PBEsol run on RhW (Pmma) finished: density = 16.46 g/cm³, mean nearest-neighbour distance = 2.697 Å, length of lattice vector a = 4.412 Å, length of lattice vector b = 2.735 Å, c = 4.793 Å, mean bond length between the W site and its 12 nearest neighbours = 2.735 Å
HSE06 run on Sc2O2S (P-3m1), -4.5% uniaxial strain along [0001], other dimensions held finished: theoretical band gap = 3.59 eV